DFT results

When Ag2CdO4 [I41/a, #88] is calculated with HSE, the calculated smallest valence-to-conduction band separation at the same k-point is 2.15 eV and the calculated band gap in the presence of spin-orbit coupling is 2.16 eV.
We ran the RPA on formation and cohesion (on r²SCAN's orbitals) on Sr2MgAg2 [P4/mbm, #127] and found that its ACFDT-RPA formation energy is -0.21 eV/atom and its atomisation energy per atom within the random phase approximation (RPA) is 2.19 eV/atom.
When Sc3Bi2S [Immm] is calculated with GGA-PBEsol, the magnetic moment per atom is 0.00 μB/atom.
We ran r²SCAN+rVV10 on the LiNbO3-type LiReO3 (10-11) surface and found that its E_surf is 1.43 J m-2.
When La6Sn3O2 [I4/mmm, #139] is calculated with r²SCAN+rVV10, the formation enthalpy is -1.73 eV/atom.
We ran HSE on La3Bi3O11 [Pn-3] and found that its average volume per atom is 14.9 Å3/atom.
When La2Si5 [Cmmm, #65] is calculated with r²SCAN+rVV10, the magnetic moment per atom is 0.00 μB/atom.
We ran r²SCAN+rVV10 on TlInS2-III and found that its magnetic moment per atom is 0.00 μB/atom.
When Hf2Mn3Ni [R-3m, #166] is calculated with r²SCAN, the formation enthalpy is -0.26 eV/atom.
We ran r²SCAN on Ge3Te2Se [P-3m1, #164] and found that its r2SCAN high-frequency relative permittivity is 76.93.
We ran r²SCAN on V4GaGeC2 [P-6m2, #187] and found that its modulus of rigidity (G) is 123 GPa and its Young's modulus is 305 GPa.
We ran r²SCAN on a dilute S solute in Ti7TaC8 [Fm-3m, #225] and found that its C-site substitutional solution enthalpy of S is -1.46 eV, its E_sol(S_C) at the solubility limit is 1.31 eV and its volume change per S atom substituting for C is 9.2 Å3.